Computed values

* Sn$_2$Si$_4$C$_3$Ge$_3$ (space group P1), neutral silicon vacancy (site 4 of 4), 24-atom cell, from the pure elements: r2SCAN+SOC (remark: doubtful: it includes the strain energy of another functional's geometry) formation energy -0.18 eV